## BiSbSiO5 [Cm]
WC results
remark: doubtful: it includes the strain energy of another functional's geometry
enthalpy of mixing ΔH$_{mix}$ from the Cmc21 end members Bi$_{2}$SiO$_{5}$ and Sb$_{2}$SiO$_{5}$: 2.016 meV atom⁻¹